Q: What does r²SCAN give for double perovskite Ca2LaNbO6 (+1% [001] uniaxial strain)?
A: The energy relative to the unstrained structure is 0.447 meV/atom and the σ_uniaxial (tensile > 0) is 1.109 GPa.

Task: estimate the PBEsol result for intermetallic SrMg2Ag4 (I4/mmm) (+3% [110] uniaxial strain).
Answer: energy relative to the unstrained structure 4.130 meV/atom and σ_uniaxial (tensile > 0) 2.139 GPa

Task: estimate the PET-OMat-S (machine-learned potential) result for RuPt2AgCu4 (R-3m) (+1.5% biaxial strain in the (11-20) plane).
Answer: energy relative to the unstrained structure 5.206 meV/atom and avg. in-plane stress (+ = tension) 3.892 GPa

Q: What does OFR2 give for ordered HgSe0.75Te0.25 (R3m) (under biaxial strain of -1% in the (0001) plane)?
A: The energy relative to the unstrained structure is 1.600 meV/atom and the avg. in-plane stress (+ = tension) is -0.778 GPa.

Q: What does PET-OMat-S (machine-learned potential) give for Cu2Ni3Sn2 (Cm) (+1.5% shear strain between [100] and [010])?
A: The energy relative to the unstrained structure is 0.275 meV/atom and the shear stress is 0.344 GPa.

Task: estimate the EAM (force field) result for intermetallic Fe2Pt3Ni2 (Cm) (under biaxial strain of -2% in the (010) plane).
Answer: energy relative to the unstrained structure 7.341 meV/atom and avg. in-plane stress (+ = tension) -4.721 GPa

Task: estimate the PET-OMAD-S (machine-learned potential) result for K2N2Cl (C2/m) (+2.25% uniaxial strain along [100]).
Answer: energy relative to the unstrained structure 0.658 meV/atom and σ_uniaxial (tensile > 0) 0.396 GPa

Q: What does HSE06 give for scheelite LuNbO4 (I41/a) (+2.4% biaxial strain in the (001) plane, other dimensions held) (remark: doubtful: two programs disagree under PBEsol)?
A: The energy relative to the unstrained structure is 15.79 meV/atom.

Q: What does SevenNet-0 (machine-learned potential) give for Ag3CuS2 (silver copper sulfide) (I41/a) (under biaxial strain of +0.8% in the (001) plane)?
A: The energy relative to the unstrained structure is 0.290 meV/atom and the avg. in-plane stress (+ = tension) is 0.297 GPa.

Q: What does MACE-MPA-0 (machine-learned potential) give for BeO (P42/mnm) (-1% uniaxial strain along [100])?
A: The energy relative to the unstrained structure is 0.640 meV/atom and the σ_uniaxial (tensile > 0) is -2.854 GPa.

Q: What does PET-OMat-S (machine-learned potential) give for intermetallic Co4Pd (I4/mmm) (biaxially strained by +1.5% in the (100) plane, cell otherwise fixed)?
A: The energy relative to the unstrained structure is 6.528 meV/atom and the avg. in-plane stress (+ = tension) is 5.764 GPa.

Task: estimate the PET-OMAD-S (machine-learned potential) result for Al3Ga3S6TeSe2 (Cm) (under biaxial strain of +3% in the (001) plane).
Answer: energy relative to the unstrained structure 8.734 meV/atom and avg. in-plane stress (+ = tension) 1.900 GPa

Q: What does PET-OMAD-S (machine-learned potential) give for Bi2Si3O9 (P63/m) (-2.4% [1-100] uniaxial strain)?
A: The energy relative to the unstrained structure is 2.886 meV/atom and the σ_uniaxial (tensile > 0) is -2.784 GPa.

Q: What does PBEsol give for TaMo2B2 (tantalum molybdenum boride) (P4/mbm) (under biaxial strain of +1.6% in the (001) plane) (remark: doubtful)?
A: The energy relative to the unstrained structure is 11.10 meV/atom.

Q: What does rev-vdW-DF2 give for TiMnTe4 (titanium manganese telluride) (P-3m1) (under biaxial strain of +3% in the (0001) plane)?
A: The energy relative to the unstrained structure is 9.192 meV/atom and the avg. in-plane stress (+ = tension) is 2.070 GPa.

Q: What does r²SCAN+D3(BJ) give for SnPt3Se8 (C2/m) (+1.12% shear strain between [010] and [100])?
A: The energy relative to the unstrained structure is 0.115 meV/atom and the shear stress is 0.142 GPa.